Compound & Space group & System & Theory & Volume [Å³ per atom] \\
\hline
RhAgCu4 & F-43m & - & hybrid DFT (HSE06) & 13.1 \\
Ti5Pd & Cmmm & +3% uniaxial strain along [100] & BEEF-vdW & 16.7 \\